First-principles data

monoclinic Mn(SO₄)(OH)·2H₂O in P2₁/c
functional: r2SCAN+U+rVV10
electron effective mass m_e* along the b direction: 0.82 mₑ
effective mass m_n* for electrons 3° away from the a axis: 2.9 mₑ
effective electron mass at 3° to the ab-plane normal: 40 mₑ

monoclinic gold tin telluride Au₂SnTe₃ in C2/m
functional: r2SCAN+rVV10
mean Bader effective charge Q_B of Au: -0.29 e
mean Bader effective charge Q_B of Sn: 0.77 e
mean Bader effective charge Q_B of Te: -0.06 e

monoclinic ordered FeSe₀.₅S₁.₅ in Pm
functional: DFT (r2SCAN)
avg. Bader vol. (Fe): 9.4 Å^3
avg. Bader vol. (Se): 17.5 Å^3
avg. Bader vol. (S): 16.4 Å^3

trigonal protactinium neptunium vanadium oxide PaNpVO₆ in P3̄1c
functional: r2SCAN+U
mean atomic volume: 13.8 Å3/atom

hexagonal Mg₂PtGa intermetallic in P6₃/mmc
functional: DFT (r2SCAN)
intraband plasma frequency: 5.50 eV
RMS Fermi velocity: 8.63 ×10⁵ m/s
λ × ρ_0: 15.2 ×10⁻¹⁶ Ω m²
smallest principal plasma frequency: 2.87 eV
largest principal value of ω_p: 6.43 eV
figure of merit ρλ along the optimal transport axis: 11.9 ×10⁻¹⁶ Ω m²

Ba3Sb2O6 in P-1
functional: DFT (r2SCAN)
CBM effective mass: 2.70 mₑ

K2MoOS3 in Pnma
functional: hybrid DFT (HSE06)
calculated energy gap: 2.45 eV

cubic ScHfRu₂ intermetallic in Fm3̄m
functional: DFT (r2SCAN)
remark: metallic, and in good metals electrons carry most of the heat
bulk/shear modulus ratio: 2.09
longitudinal sound velocity v_L: 5.31 km s⁻¹
S-wave velocity V_S: 2.87 km s⁻¹
average elastic wave velocity v_m: 3.20 km s⁻¹
Debye temperature θ_D: 374 K
κ_L,min: 0.95 W/(m·K)